DFT results

HSE06 on r²SCAN+rVV10 geometries gives Ga-doped polar orthorhombic Hf0.5Zr0.5O2 (Pca2₁) with Ga on 12.5% of cation sites and charge-compensating vacancies on 3.12% of O sites ((111) epitaxial film, biaxial strain of 0%, alloy modelled by one Hf14Zr14Ga4O62 SQS, spatially uniform switching via a tetragonal structure) (remark: not checked against measurements; the tetragonal structure is distorted; the reversed state isn't stable) a barrier to reach the tetragonal phase of 12.8 meV per formula unit.
HSE06 on r²SCAN+rVV10 geometries predicts that La-doped polar orthorhombic ZrO2 (Pca2₁) with La on 6.25% of cation sites and charge-compensating vacancies on 1.56% of O sites ((111) epitaxial film, biaxial strain of -2%, alloy modelled by one Zr30La2O63 SQS, spatially uniform switching via a tetragonal structure) (remark: not checked against measurements; the tetragonal structure is distorted; the reversed state isn't stable) has a barrier to reach the tetragonal phase of 4.8 meV per formula unit.